crystal & symmetry & system & method & remark & result \\
\hline
Ag$_7$Cu$_3$ & Amm2 & - & PET-OMAD-S (machine-learned potential) & - & bulk modulus 123 GPa \\
L12 FePt$_3$ & - & Pb substitutional on Pt, substituted fraction x = 1/24 & OFR2 & not the ground state & mean density of states in a window of roughly ±0.4 eV centred on E$_F$ 0.928 states/eV per atom; spin polarization around the Fermi energy -36.26 %; net spin magnetization integrated over the cell 33.8 μB; largest atomic spin magnetic moment 3.328 μB \\
TiMnFePt (110) surface & F$\bar{4}$3m & 6.4 Å thin film & PBEsol & doubtful & net magnetic moment μ 1.08 μB/atom \\
Hf$_3$VS$_8$ & P2/m & neutral vacancy on the Hf sublattice (site 3 of 3), 24-atom cell, μ$_i$ = μ$_i$(pure element) & r2SCAN+D3(BJ) & - & defect formation enthalpy ΔH$_f$ 8.47 eV \\
Sc$_4$CuC$_2$Sb & P$\bar{6}$m2 & Pb substitutional on Sb, substituted fraction x = 1/4 & r2SCAN+rVV10 & doubtful: the cells may differ in a second way, such as a distortion that only some of them made, so their differences needn't come from the stated change & mean density of states in a window of roughly ±0.4 eV centred on E$_F$ 0.465 states/eV per atom \\
TaNb$_2$Mo$_3$ & Pmma & neutral Nb antisite on the Ta site, supercell size: 24 atoms & r2SCAN+SOC & - & mean density of states in a window of roughly ±0.4 eV centred on E$_F$ 0.715 states/eV per atom \\
TaPt & - & (110) film, about 9 Å thick ({11-22} on the underlying hexagonal axes) & r²SCAN & - & vacuum work function 4.45 eV \\
Ta$_4$AlC$_3$ MAX phase & - & Cu substitutional on Al, 16.7% Cu-doped & r2SCAN+SOC & - & mean density of states in a window of roughly ±0.4 eV centred on E$_F$ 0.252 states/eV per atom \\
YPt$_2$Sn & - & (10$\bar{1}$0)-oriented film, ~12 Å thick & HSE06 & - & mean density of states in a window of roughly ±0.2 eV centred on E$_F$ 0.338 states/eV per atom \\
TaMo$_3$Se$_6$Te$_2$ & P3m1 & - & rVV10 & - & mean density of states in a window of roughly ±0.4 eV centred on E$_F$ 0.283 states/eV per atom; spin polarization around the Fermi energy -1.11 %; largest atomic spin magnetic moment 0.151 μB \\
PtAgCu3 & I4mm & neutral Pt-on-Cu antisite (next to 9 Cu and 4 Pt), 25-atom cell & HSE06 & - & mean density of states in a window of roughly ±0.4 eV centred on E$_F$ 0.305 states/eV per atom \\
Nb$_6$AsPS$_{12}$ & Pm & - & PBEsol & - & atomic volume 17.5 A^3/atom \\
Sn$_4$Ge$_6$S$_2$Te$_5$Se$_3$ & Pm & - & MACE-MPA-0 (machine-learned potential) & - & alloy formation enthalpy from the R3m parent compounds Sn$_2$Ge$_3$SSe$_4$ and Sn$_2$Ge$_3$STe$_4$ 5.906 meV per atom \\
AlSiO3 & P-31m & - & HSE06 & - & shear modulus (VRH average) 97.15 GPa; E$_{VRH}$ 244.2 GPa; elastic constant C$_{11}$ 384.2 GPa; elastic constant C$_{12}$ 101.1 GPa; elastic constant C$_{13}$ 76.46 GPa; elastic constant C$_{33}$ 261.0 GPa \\
TaMo$_4$CN$_4$ & P3m1 & neutral vacancy on the N sublattice (site 3 of 4), 40-atom cell, μ$_i$ = μ$_i$(pure element) & WC & doubtful: it includes the strain energy of another functional's geometry & defect formation enthalpy ΔH$_f$ 1.96 eV \\
TaPdCu$_4$ & F$\bar{4}$3m & Pt substitutional on Pd, substituted fraction x = 1/4 & HSE06 & - & mean density of states in a window of roughly ±0.4 eV centred on E$_F$ 0.352 states/eV per atom \\
NiAl$_2$O$_4$ & Fd$\bar{3}$m & Mo substitutional on Ni, substituted fraction x = 1/4 & PBEsol & - & mean density of states in a window of roughly ±0.4 eV centred on E$_F$ 0.398 states/eV per atom; spin polarization around the Fermi energy -91.90 %; net spin magnetization integrated over the cell 6 μB \\
TiAu3Zn3 & R-3 & (0001) surface, 12.0 Å film & HSE06 & - & computed bandgap energy 0.00 eV \\
SrCaAg$_2$ & Pmma & neutral vacancy on the Ca sublattice, supercell size: 32 atoms & HISS & - & mean density of states in a window of roughly ±0.4 eV centred on E$_F$ 0.454 states/eV per atom \\
Cd2ZnS2Te & P3m1 & In substituting for Cd (next to 4 S), 1 in 8 & SG4 & - & computed HOMO-LUMO gap 0.000 eV \\
Cd$_2$Zn$_3$S$_2$Se$_3$ & Imm2 & neutral native Zn interstitial, 30-atom cell, μ$_i$ = μ$_i$(pure element) & PBEsol & - & defect formation enthalpy ΔH$_f$ 2.25 eV \\
SrPd$_4$Si$_2$ & P4$_2$/mnm & neutral vacancy on the Pd sublattice, 28-atom cell, μ$_i$ = μ$_i$(pure element) & HSE06 & doubtful: it includes the strain energy of another functional's geometry & defect formation enthalpy ΔH$_f$ 2.21 eV \\
Sc2Mn2CSi2 & I4/mmm & (100) surface, 9.4 Å film & LDA & - & mean density of states in a window of roughly ±0.2 eV centred on E$_F$ 0.812 states/eV per atom; spin polarization around the Fermi energy -6.43 %; largest atomic spin magnetic moment 2.805 μB \\
PdNi$_6$ & R$\bar{3}$m & - & r²SCAN & - & polycrystalline transverse sound velocity 3.139 km s⁻¹; elastic-constant Debye temperature T$_D$ 465.2 K \\
Hf3TiSe6Te2 & P2/m & - & rev-vdW-DF2 & - & mean density of states in a window of roughly ±0.4 eV centred on E$_F$ 0.333 states/eV per atom \\
Heusler MnCo$_2$Si & - & Ge substitutional on Mn, substituted fraction x = 1/8 & HSE06 & - & mean density of states in a window of roughly ±0.4 eV centred on E$_F$ 0.264 states/eV per atom; spin polarization around the Fermi energy 21.70 %; net spin magnetization integrated over the cell 37.93 μB; largest atomic spin magnetic moment 3.526 μB \\
MgSc$_2$Pd$_3$ (110) surface & P4/mmm & 9.3 Å thin film & HSE06 & - & vacuum work function 3.76 eV \\
NaO$_2$Br & P2$_1$/c & Cl substitutional on Br, 12.5% Cl-doped & r2SCAN50 & - & computed maximum gap around the Fermi energy 7.056 eV; computed HOMO-LUMO gap 7.056 eV \\
ScB2C & Pmma & P substituting for C, 1 in 8 & r2SCAN+rVV10 & - & mean density of states in a window of roughly ±0.4 eV centred on E$_F$ 0.220 states/eV per atom \\
CaSn$_2$Br$_6$ & C2/m & two-dimensional structure, 3 monolayers & HSE06 & doubtful & directionally averaged hole effective mass (harmonic mean) 1.379 m_e \\
InGaSTe & R3m & two-dimensional structure, 1-layer slab & r2SCAN+D3(BJ) & doubtful & ionization potential (IP) 6.29 eV \\
Sc3AsS2 & C2/m & Ge substituting for As, 1 in 5 & r2SCAN+SOC & - & mean density of states in a window of roughly ±0.4 eV centred on E$_F$ 0.425 states/eV per atom \\